DFT results

Calculations on K2MgSnSe4 (space group I-42m) with HSEsol yield a calculated least direct gap of 2.97 eV, a density of 4.08 g/cm³ and an energy above competing phases of -15 meV/atom.
Calculations on KCrIr₃P₄ (space group P2) with r²SCAN yield a calculated least direct gap of 0.06 eV.